With HISS, we obtain for the Lu_{Hf} defect in polar orthorhombic HfO2 (Pca21, No. 29) (net spin 1 μB at charge 0 and 0 μB at charge -1) (remark: the same atoms are lower as another defect; such values missed their lab check) an Eem for electron capture at q = 0 (vertical, if radiative) of 4.52 eV and a vertical excitation energy from the VBM to the defect level, initial charge state 0 of 2.44 eV.